According to r2SCAN+rVV10//rev-vdW-DF2, the dissociation of adsorbed NH₃ into adsorbed NH₂ and H on N(CH₃)₂-precovered Mo(110) (2.7 N(CH₃)₂ per nm²) (lateral cell area: 1.12 nm²) (remark: the same calculation in rev-vdW-DF2 missed its lab check on clean surfaces' barriers; any barrier to entering the layer is left out) has an ETS − E(gas-phase reactant) of -0.37 eV. According to optB88-vdW//rev-vdW-DF2, the reaction Ru(EtCp)(dmpd)* → Ru(dmpd)* + (EtCp)* on Ru(0001) precovered with 5.0 H per nm² (1.59 nm² cell, dmpd: 2,4-dimethylpentadienyl) (remark: the same calculation in rev-vdW-DF2 missed its lab check on clean surfaces' barriers; the search may have missed a lower arrangement of the layer; any barrier to entering the layer is left out; DFT didn't follow the whole path; the saddle is mainly another motion than the bond's breaking) has an ETS − E(gas-phase reactant) of -0.31 eV.